Relaxed structures from a DFT study of these cases:
- bulk wurtzite Zn0.67Mg0.33O; ordered alloy with zigzag chains of the rarer cation, stress-free
- bulk bcc Mo; stress-free
- a shorted capacitor of wurtzite Zn0.67Mg0.33O (0001) between Mo(110) electrodes; 8 cation planes thick, ordered alloy with zigzag chains of the rarer cation, bcc Mo strained to fit the film, single domain

They can include metastable forms, forms that only their symmetry keeps from distorting, and reference structures, such as a clean host or a free molecule. Many lattices were held, and may come from another functional. Learned potentials proposed many of the starting structures, and made any amorphous part.

A periodic stack of film and electrode (24 Mg, 60 Mo, 72 O and 48 Zn atoms), relaxed in r2SCAN+rVV10 with its third lattice vector free:
204
Lattice="5.6074 0 0 -2.8037 14.5735 0 2.459 4.7768 32.383" pbc="T T T"
Mg 5.395 0.065 0.038
Mg 0.057 9.632 0.048
Zn 2.853 1.741 0.121
Mg 2.745 4.917 0.089
O 0.057 6.492 1.795
O -0.065 13.006 1.788
O 0.014 3.284 1.928
O 2.858 8.142 1.946
O 2.758 11.353 1.873
O 2.846 4.912 2.006
O 0.036 9.748 1.972
O 2.729 14.601 1.974
O 2.815 1.659 2.061
Zn -0.956 11.377 2.521
Zn 1.778 12.95 2.516
Mg -0.979 14.603 2.53
Zn 4.692 1.688 2.637
Zn 1.876 3.293 2.617
Mg 4.735 4.924 2.564
Zn 1.88 6.554 2.555
Zn -0.88 8.083 2.565
Mg 1.903 9.729 2.571
O 4.686 4.909 4.525
O 1.878 6.514 4.529
O -0.919 8.117 4.528
O 1.854 9.743 4.53
O -0.954 11.357 4.488
O 1.831 12.981 4.488
O -0.971 14.592 4.496
O 4.681 1.66 4.586
O 1.874 3.294 4.574
Zn 2.783 1.632 5.139
Mg -0.019 9.748 5.141
Zn 2.782 11.378 5.134
Zn -0.032 12.979 5.142
Mg 2.777 14.582 5.14
Zn 0.002 3.29 5.188
Mg 2.822 4.908 5.165
Zn 0.023 6.514 5.189
Zn 2.815 8.135 5.158
O 2.806 1.642 7.111
O 2.842 4.909 7.135
O 2.821 8.15 7.134
O 0.015 9.756 7.109
O 2.806 11.374 7.103
O -0.001 12.994 7.108
O 2.824 14.598 7.1
O 5.614 3.286 7.153
O 0.016 6.516 7.157
Zn 4.68 1.641 7.728
Zn 1.894 3.272 7.728
Mg 1.88 9.768 7.737
Zn -0.935 11.375 7.739
Zn 1.872 12.994 7.736
Mg -0.924 14.608 7.739
Mg 4.702 4.898 7.779
Zn 1.895 6.528 7.759
Zn 4.692 8.145 7.769
O 4.665 1.629 9.702
O 1.871 3.271 9.7
O 4.662 4.898 9.742
O 1.863 6.514 9.741
O 1.844 9.762 9.696
O -0.947 11.37 9.713
O 1.856 12.994 9.705
O -0.963 14.608 9.691
O 4.672 8.15 9.756
Zn 2.793 1.639 10.328
Zn 5.606 3.245 10.309
Mg 2.784 4.88 10.321
Zn 2.779 8.156 10.33
Zn 2.786 11.377 10.336
Zn -0.017 13.003 10.328
Mg 2.794 14.595 10.343
Zn -0.009 6.515 10.359
Mg -0.004 9.778 10.352
O 5.613 3.252 12.28
O 2.808 4.882 12.276
O 2.767 8.178 12.317
O 0.02 9.793 12.321
O 2.778 11.373 12.303
O -0.011 13.039 12.292
O 2.826 14.609 12.301
O -0.01 16.219 12.293
O 5.595 6.5 12.367
Zn 4.652 8.183 12.841
Zn 1.868 3.257 12.927
Mg 4.661 4.83 12.882
Zn 1.916 6.504 12.873
Zn 4.652 11.435 12.902
Zn 1.855 13.01 12.93
Zn 1.857 16.211 12.916
Mg 1.867 9.793 13.009
Mg -0.937 14.63 12.986
O 4.661 8.157 14.842
O 1.869 3.309 14.881
O 4.651 4.893 14.87
O 1.889 6.49 14.881
O 4.629 11.437 14.854
O 1.835 13.029 14.885
O 1.823 16.242 14.874
O 1.837 9.774 15.002
O -0.972 14.648 14.954
Zn 5.605 6.524 15.068
Zn 5.612 3.241 15.511
Zn 2.809 8.108 15.528
Mg -0.098 9.818 15.469
Mg 2.744 14.645 15.549
Mg 2.799 4.88 15.582
Zn 2.804 11.482 15.593
Zn -0.013 13.008 15.59
Zn -0.019 16.275 15.607
O 5.651 3.17 17.438
O 5.483 9.859 17.393
O 2.888 4.866 17.516
O 2.848 8.089 17.465
O 2.815 11.417 17.545
O 0.042 13.008 17.539
O 2.785 14.603 17.492
O -0.005 16.308 17.567
Mg 1.783 9.754 17.777
Mg 4.67 14.634 18.066
Zn 1.783 3.315 18.405
Mg 4.609 4.474 18.365
Zn 4.682 11.478 18.397
Zn 1.916 13.039 18.416
Zn 1.863 16.158 18.351
Zn 4.439 8.673 18.523
Zn 2.508 6.455 18.606
O 1.533 9.281 19.648
Mo 6.491 5.174 20.764
Mo 5.524 9.997 20.794
Mo 1.853 14.861 20.836
Mo 2.731 17.281 20.818
Mo 3.62 5.152 20.948
Mo 4.531 7.466 20.875
Mo 1.714 7.613 20.871
Mo 2.87 10.112 20.924
Mo 0.795 12.477 20.906
Mo 3.691 12.507 20.904
Mo -0.031 17.241 20.925
Mo 4.601 14.92 21.041
Mo 3.667 8.818 23.038
Mo 1.779 3.926 23.078
Mo 4.635 3.951 23.075
Mo 2.705 6.355 23.071
Mo 5.546 6.37 23.061
Mo 0.851 8.814 23.057
Mo 1.795 11.249 23.067
Mo 4.625 11.261 23.11
Mo -0.041 13.678 23.128
Mo 2.726 13.671 23.126
Mo 0.901 16.111 23.117
Mo 3.653 16.094 23.113
Mo 3.672 5.155 25.286
Mo 6.482 5.162 25.315
Mo 1.811 7.601 25.287
Mo 4.592 7.584 25.282
Mo 2.73 10.034 25.292
Mo 5.535 10.035 25.305
Mo 0.872 12.468 25.349
Mo 3.677 12.466 25.331
Mo -0.058 17.311 25.33
Mo 1.814 14.885 25.394
Mo 4.622 14.895 25.365
Mo 2.754 17.312 25.364
Mo 2.728 6.4 27.539
Mo 5.529 6.398 27.464
Mo 3.667 8.826 27.537
Mo 6.448 8.821 27.486
Mo 1.827 18.553 27.548
Mo 4.577 11.246 27.559
Mo 1.824 11.252 27.552
Mo 2.762 13.711 27.612
Mo 5.503 13.678 27.626
Mo 0.862 16.106 27.645
Mo 4.636 18.56 27.594
Mo 3.713 16.126 27.658
Mo 1.768 7.57 29.624
Mo 6.517 5.2 29.743
Mo 4.552 7.629 29.703
Mo 2.647 9.947 29.748
Mo 5.614 10.063 29.709
Mo 0.965 12.396 29.7
Mo 1.764 14.91 29.746
Mo 3.873 5.247 29.763
Mo 2.798 17.279 29.774
Mo 3.633 12.39 29.874
Mo 0.122 17.414 29.86
Mo 4.736 14.746 30.059
O 4.059 10.676 31.141
O 3.138 15.75 31.129
O 3.871 18.307 31.256
O 7.063 6.483 31.63
O 7.028 9.558 31.638
O 3.981 13.398 31.65
O 0.694 14.661 31.693
O 4.403 8.061 31.828
O 4.073 5.177 31.906
Zn 2.056 11.426 32.198
Zn 1.926 17.9 32.226
Zn 5.591 16.391 32.347
Zn 2.525 8.026 32.35
Zn 5.677 12.813 32.362
